Simulation summary

crystal; space group; case; functional; remark; result
Y4AsPSe2; P2/m, monoclinic; neutral missing P atom, supercell of 32 atoms; HSE; -; density of states N(E) averaged over approximately EF ± 0.4 eV 0.328 states/eV per atom
Hf4PdCu; Cmmm, orthorhombic; -; HSE; -; density of states N(E) averaged over approximately EF ± 0.4 eV 0.490 states/eV per atom
La3Al2O7; I4/mmm, tetragonal; -; r2SCAN+rVV10; -; density of states N(E) averaged over approximately EF ± 0.4 eV 0.175 states/eV per atom
ZrTiSn2S8; P2/m, monoclinic; substitutional Sb impurity at the S site (next to 2 Sn and 1 Zr), 1 out of 16; r2SCAN+D3(BJ); -; density of states N(E) averaged over approximately EF ± 0.4 eV 0.238 states/eV per atom
CaRhSn2; P21/m; -; r²SCAN; -; density of states N(E) averaged over approximately EF ± 0.4 eV 0.374 states/eV per atom
FeCoSi; Pnma; -; r²SCAN; -; "density of states N(E) averaged over approximately EF ± 0.4 eV 0.633 states/eV per atom; spin polarization near EF -42.81 %; maximum spin magnetic moment on a single atom 2.603 μB"
HfTa4VC4; P2/m, monoclinic; -; r2SCAN-L; -; density of states N(E) averaged over approximately EF ± 0.4 eV 0.341 states/eV per atom
Cu3Co2Pt4; C2/m, monoclinic; -; GGA-PBEsol; -; "density of states N(E) averaged over approximately EF ± 0.4 eV 0.998 states/eV per atom; spin polarization near EF -52.11 %; maximum spin magnetic moment on a single atom 1.838 μB"
ZrTa2Al4; I4/mmm, tetragonal; -; BLYP; -; density of states N(E) averaged over approximately EF ± 0.4 eV 0.437 states/eV per atom
Zr6N5; C2/m, monoclinic; substitutional O impurity at the N site (site 1 of 3), 1 out of 15; HSE; -; density of states N(E) averaged over approximately EF ± 0.4 eV 0.316 states/eV per atom
AuAg14Bi; Amm2, orthorhombic; neutral missing Ag atom (site 2 of 7), supercell of 32 atoms; HSE03; -; density of states N(E) averaged over approximately EF ± 0.4 eV 0.270 states/eV per atom
Ti3VSi8; C2, monoclinic; substitutional Ga impurity at the Si site (site 5 of 6), 1 out of 24; GGA-PBEsol; -; density of states N(E) averaged over approximately EF ± 0.4 eV 0.365 states/eV per atom
Y3GeTe2; P-3m1, trigonal; -; DFT-LDA; -; density of states N(E) averaged over approximately EF ± 0.4 eV 0.345 states/eV per atom
Sc3SiC; Pm-3m, cubic; neutral Si antisite on the C site, supercell of 35 atoms; GGA-PBEsol; -; density of states N(E) averaged over approximately EF ± 0.4 eV 0.421 states/eV per atom
Ni3InSn2; P6/mmm, hexagonal; -; GGA-PBEsol; -; density of states N(E) averaged over approximately EF ± 0.4 eV 0.434 states/eV per atom
Tl2CrFI3; Immm, orthorhombic; -; GGA-PBEsol; -; "density of states N(E) averaged over approximately EF ± 0.4 eV 0.213 states/eV per atom; spin polarization near EF 91.03 %; maximum spin magnetic moment on a single atom 3.213 μB"
Ti5Pt3; Cmmm; Zn substituting for Pt (next to 4 Pt and 8 Ti), 1 in 12; HSE; -; density of states N(E) averaged over approximately EF ± 0.4 eV 0.728 states/eV per atom
La4Cu3S4O4; Fmm2; neutral O vacancy (site 2 of 2), 30-atom cell; GGA-PBEsol; doubtful: it relaxed to a cell whose proportions differ from the given one's by over 8%; density of states N(E) averaged over approximately EF ± 0.4 eV 0.011 states/eV per atom
V5MnSi2; P-4m2, tetragonal; -; BEEF-vdW; doubtful: the average over energy may be far from the value at the Fermi level itself, and can even change the other way; density of states N(E) averaged over approximately EF ± 0.4 eV 0.893 states/eV per atom
TaSi2; P3212, trigonal; substitutional Ag impurity at the Si site, 1 out of 18; DFT-LDA; -; density of states N(E) averaged over approximately EF ± 0.4 eV 0.281 states/eV per atom
IrNi2Ge; P4/mmm; -; HSE; -; density of states N(E) averaged over approximately EF ± 0.4 eV 0.464 states/eV per atom
NbIr; Pmma, orthorhombic; -; TM; -; density of states N(E) averaged over approximately EF ± 0.4 eV 0.864 states/eV per atom
Ti2Ga; Cmcm, orthorhombic; -; TASK; -; density of states N(E) averaged over approximately EF ± 0.4 eV 0.821 states/eV per atom
MgNi3; P-4m2, tetragonal; -; GGA-PBEsol; -; density of states N(E) averaged over approximately EF ± 0.4 eV 1.165 states/eV per atom